The solute In on the (111) surface of Cu in Fm-3m (unreconstructed, with the B step (close-packed, with a triangular microfacet), on the vicinal (332) surface with terraces 11.7 Å wide, one In per 7.6 Å of step, with In in place of a top-layer Cu atom in the terrace's middle) was studied in DFT-PBEsol, where its Δz above the unrelaxed top layer of the terrace equals 0.58 Å and its d_min(In-Cu) equals 2.63 Å.
Within PBEsol on rescaled r²SCAN geometries, a free-standing (100) slab, 1.77 nm thick, of cubic CoSi2 in Fm-3m (thickness 13 atomic layers, two Si-terminated surfaces, T = 300 K, I ∥ [011]) (remark: not checked against measurements) is found to have a ballistic electrical conductance per unit transverse length of 19.5 G₀/nm, a ballistic Landauer conductance per cross-sectional area G/A of 0.852 ×10¹⁵ S/m², a ballistic G/A as a fraction of the bulk value of 1.06 and an electrical conductivity normalized to the bulk value for the same constant relaxation time of 0.930.
Within DFT (LDA), rutile TiO2 with 1 Ti replaced by La and 1 by Sb in a supercell of 8 formula units (most stable configuration found, cell and ions fully relaxed, C2 symmetry, ideal rutile axes (a ≤ b)) (remark: the same calculation in r2SCAN+rVV10 missed its lab check; the rutile cell is partly reconstructed; functionals give different forms of the rutile cell; the cell is polar, so this may be a frozen ferroelectric's response; undoped rutile TiO2 comes out much too soft) is found to have a soft-mode frequency along the a axis of 244 cm⁻¹, a wavenumber of the soft transverse optical phonon polarised along b of 244 cm⁻¹, a c-axis soft-mode frequency of 53 cm⁻¹, a fraction of the a-axis ionic permittivity due to the soft mode of 0.24, a soft-mode fraction of the ionic dielectric constant along b of 0.24 and a c-axis soft-mode contribution normalized to the c-axis ionic dielectric constant of 0.41.
a parallel ZrSe2 homobilayer with the stacking sequence AbC BcA (stacking notation starts at the bottom, capitals mark anions) was studied in DFT (LDA) (remark: not checked against measurements; rough, as the gap is nearly or fully closed), where its computed band gap equals 0.1 eV.
Within DFT-r2SCAN, an O atom (neighbours Ga at 1.91 Å (which has 4 O), In at 2.18 Å (5 O), In at 2.29 Å (6 O), In at 2.36 Å (6 O); 3.76 Å from the defect) at an O vacancy (charge +2; the missing O was bonded to 2 In and 2 Ga; nearest metals In at 2.2 Å, Ga at 2.4 Å, In at 2.5 Å, Ga at 2.6 Å and Ga at 3.4 Å) in amorphous In-Ga mixed oxide with a molar In-to-Ga ratio of 3:1 (remark: such values missed their lab check; a learned potential made the glass; includes a lasting rearrangement of the glass) is found to have a ¹⁷O quadrupolar coupling constant C_Q of 2.63 MHz and a ηQ of 0.68.
Within RPBE ΔSCF on r²SCAN+rVV10 geometries, a surface Ru atom (bonded to 9 Ru, and to Cl and Al of the adsorbate; level with the adsorbate-free surface's top heavy atom; one of 2 alike) beside intact adsorbed AlCl3 on pristine Ru(0001) (0.99 nm⁻² coverage) (remark: its lab check passed, but had no case like this; at best metastable, as a reacted form is lower) is found to have a Ru 3d5/2 BE (vs. EF, one-point calibration to experiment) of 279.79 eV and a Ru 3d5/2 core-level shift with respect to the substrate line of -0.21 eV.
gaseous GaMe3(OH2) (name: aquatrimethylgallium) was studied in ωB97M-V//ωB97X-D3(BJ) (remark: the ion is at best metastable), where its Ga(4p) character of the attached electron's orbital after anion fragmentation equals 47 %, its Ga(4s) character of the attached electron's orbital after anion fragmentation equals 14 %, its H(1s) character of the attached electron's orbital after anion fragmentation equals 12 %, its C(2p) character of the attached electron's orbital after anion fragmentation equals 7 %, its fraction of the fragmented anion's excess-electron orbital lying outside the occupied free-atom shells equals 12 % and its square root of the mean-square radius of the fragmented anion's excess-electron orbital equals 2.3 Å.
Within optB88-vdW//rev-vdW-DF2, CH2CHCHO on Ni(111) (remark: the same calculation in rev-vdW-DF2 missed its lab check) is found to have a binding energy to the surface (negative if bound) of -1.78 eV and a formation energy w.r.t. CH4(g) + H2O(g) + H2(g) of 2.70 eV.
a free pair of neutral strontium and rhenium atoms (minimum-energy electronic state among those found) was studied in scalar-relativistic r²SCAN, where its relative energy E_rel of the second-lowest vs. the lowest electronic configuration found at 0.35 Å equals 0.51 eV, its relative energy E_rel of the second-lowest vs. the lowest electronic configuration found at 0.4 Å equals 0.12 eV, its relative energy E_rel of the second-lowest vs. the lowest electronic configuration found at 1 Å equals 0.92 eV, its relative energy E_rel of the second-lowest vs. the lowest electronic configuration found at 1.3 Å equals 0.20 eV, its relative energy E_rel of the second-lowest vs. the lowest electronic configuration found at 1.4 Å equals 0.47 eV and its relative energy E_rel of the second-lowest vs. the lowest electronic configuration found at 1.5 Å equals 0.95 eV.
Si(nPr)(OMe)3 adsorbed on bare RuO2(110) (associative (non-dissociative) adsorption at 0.85 nm⁻²) was studied in r²SCAN+rVV10 (remark: the slab's magnetism is unchecked; the slab's magnetism is probably much exaggerated), where its total Bader charge summed over the adsorbate atoms, net of nuclear charge equals 0.20 e, its ΔΦ_ads equals -1.17 eV and its absolute value of the Hirshfeld magnetic moment on the adsorbate equals 0.02 μB.
the reaction Al(CH3CH(CH2)CH3)2(Cp)* → Al(CH3CH(CH2)CH3)2* + (Cp)* on Al-terminated RuAl(100) was studied in harmonic transition-state theory on r²SCAN+rVV10//rev-vdW-DF2 (remark: the same calculation in rev-vdW-DF2 missed its lab check on barriers; no saddle, and the path may rise further), where its log10 of the forward rate constant in s⁻¹ at 200 °C equals 10.5, its log10 of the forward rate constant in s⁻¹ at 300 °C equals 10.8, its log10 of the forward rate constant in s⁻¹ at 400 °C equals 11.0, its log10 of the reverse reaction rate per site in s⁻¹ at unit coverages and 300 °C equals 9.6 and its log10 γ at 300 °C, γ = reaction probability per gas-surface collision equals 0.0.
Within RPBE on rescaled rev-vdW-DF2 geometries, O/Pd(111) (most favorable site, 1.7 O atoms nm⁻²) (remark: the same calculation in rev-vdW-DF2 missed its lab check on pure metals) is found to have a binding energy of O on the surface with respect to gaseous H2O − H2 (negative when exothermic) of 1.29 eV.
bcc W(100) with one adsorbed W atom per cell (in-plane cell area 161 Å²) was studied in PBEsol + Boltzmann transport (remark: the same calculation in r2SCAN missed its lab check; the bare face reconstructs in this cell), where its diffuse scattering fraction 1 - p (0 for specular scattering) equals 0.696, its dρ/d(1/t) per surface in the thick-film limit equals 12.05 μΩ cm nm, its diffuse-scattering cross-section of a single defect equals 34.8 Å² and its surface-defect resistivity increase times thickness, referred to the clean surface, per 1 nm⁻² of defects equals 6.02 μΩ cm nm.
Within PBE0-D3(BJ)//ωB97X-D3(BJ), the gas-phase dissociative ionization e⁻ + Cu(CNMe) → Cu + CNMe⁺ + 2 e⁻ (CNMe: methyl isocyanide) (remark: not checked against measurements) is found to have a minimum energy thermochemically required for the reaction at 0 K of 11.93 eV.
AlCp adsorbed on Al-terminated Al3Ta(110) was studied in optB88-vdW//rev-vdW-DF2 (remark: the same calculation in rev-vdW-DF2 missed its lab check), where its formation energy (against AlCp(g)) equals -1.37 eV and its ΔEf (vs. Al(s), CH4(g), H2(g)) equals 5.22 eV.
Within ωB97M-V//r²SCAN+rVV10, the reaction P(SiH3)3(g) + Cl* → P(SiH3)2* + SiH3Cl(g) (exchange with a surface group; the two bonds swap partners) at a surface Ge atom next to Ge on Cl-covered Si(001)-2×1 (2.36 nm² cell) (remark: not checked against measurements) is found to have an Ea (relative to the adsorbed state) of 0.84 eV, a TS energy vs. separated reactants of 0.45 eV and a reverse barrier height with respect to the products in their adsorbed state of 0.77 eV.